First-principles data

At the PET-OMAD-S (machine-learned potential) level, the tetragonal AgIn₂AsSe₂(1 0 0) surface (space group I-4m2) (8.5 Å thick film) shows a surface energy per unit area of 0.4 J m-2.
According to r2SCAN+SOC, the (001) surface of CaPtSi (space group P213) (6.3 Å film) (remark: doubtful: it includes the strain energy of another functional's geometry) has a surface energy per unit area of 1.4 J m-2.
At the HSE06 level, the monoclinic IrSiTe(1 0 0) surface (space group P2₁/c) (11.5 Å thick film) shows a surface energy per unit area of 0.9 J m-2.
According to PBEsol, the tetragonal SrAuAs(1 1 0) surface (space group I4₁md) (12.4 Å thick film) has a surface energy per unit area of 0.7 J m-2.
According to r2SCAN+rVV10, the tetragonal NiCu₄Al₅(1 0 1) surface (space group P4/mmm) (8.7 Å thick film) has a surface energy per unit area of 1.8 J m-2.
According to HSE06, the (11-20) surface of LaPd2Ga (space group P63/mmc) (11.0 Å film) (remark: doubtful: it includes the strain energy of another functional's geometry) has a surface energy per unit area of 1.1 J m-2.
According to PBEsol, the trigonal TaCo₂NiSi₅(11-20) surface (space group P3m1) (7.6 Å thick film) has a surface energy per unit area of 2.1 J m-2.
At the PBEsol level, the tetragonal TaPt₄(1 1 0) surface (space group I4/m) (13.3 Å thick film) shows a surface energy per unit area of 2.4 J m-2.
According to PBEsol, the (100) surface of In4AlAs5 (space group I-4) (19.0 Å film) has a surface energy per unit area of 0.8 J m-2.
According to r²SCAN, the (101) surface of La3Ti2N6 (space group I4/mmm) (11.6 Å film) has a surface energy per unit area of 1.3 J m-2.
At the optB88-vdW level, the tetragonal LaIrSn₃(1 0 0) surface (space group I4mm) (11.9 Å thick film) (remark: doubtful: it includes the strain energy of another functional's geometry) shows a surface energy per unit area of 0.7 J m-2.
According to r²SCAN, the orthorhombic SrMg₂Rh(0 0 1) surface (space group Cmcm) (16.0 Å thick film) has a surface energy per unit area of 0.8 J m-2.
At the r2SCAN+SOC level, the orthorhombic BaSr₂Ga₂Si₂(1 0 0) surface (space group Immm) (10.4 Å thick film) (remark: doubtful: it includes the strain energy of another functional's geometry) shows a surface energy per unit area of 0.9 J m-2.
According to vdW-DF3-opt2, the tetragonal RuIn₃(1 0 0) surface (space group P4₂/mnm) (10.5 Å thick film) (remark: doubtful: it includes the strain energy of another functional's geometry) has a surface energy per unit area of 1.5 J m-2.
At the HSE06 level, the tetragonal Fr₅AuBr₄(1 0 0) surface (space group I4/mmm) (7.8 Å thick film) shows a surface energy per unit area of 0.2 J m-2.
According to PBEsol, the hexagonal Ba₂Ag₃In₆(10-10) surface (space group P-62m) (7.4 Å thick film) has a surface energy per unit area of 0.7 J m-2.
At the HSE06 level, the cubic ScIrCoGa(1 1 0) surface (space group F-43m) (8.6 Å thick film) (remark: doubtful: it includes the strain energy of another functional's geometry) shows a surface energy per unit area of 2.1 J m-2.
According to HSE06, the orthorhombic Mn₃Ga₂Al(0 1 0) surface (space group Cmmm) (11.4 Å thick film) (remark: doubtful: it includes the strain energy of another functional's geometry) has a surface energy per unit area of 0.7 J m-2.
According to MACE-MPA-0 (machine-learned potential), the orthorhombic LiLaGe₂(0 0 1) surface (space group Pnma) (10.8 Å thick film) has a surface energy per unit area of 0.9 J m-2.
At the PBEsol level, the trigonal SrPtTeO₆(11-20) surface (space group P312) (10.5 Å thick film) shows a surface energy per unit area of 1.5 J m-2.
At the N12 level, the trigonal In₆N₃PAs₂(10-10) surface (space group P31m) (17.3 Å thick film) (remark: doubtful: it includes the strain energy of another functional's geometry) shows a surface energy per unit area of 0.0 J m-2.
According to PBEsol, the trigonal Y₂HfN₃(10-10) surface (space group P-3m1) (8.6 Å thick film) has a surface energy per unit area of 2.5 J m-2.
According to BLYP+D3(BJ), the (001) surface of Ag2SeO4 (space group Fddd) (9.4 Å film) (remark: doubtful: it includes the strain energy of another functional's geometry) has a surface energy per unit area of 0.7 J m-2.
According to r²SCAN, the rhombohedral SrIn₂P₂(11-20) surface (space group R-3m) (4.1 Å thick film) has a surface energy per unit area of 0.6 J m-2.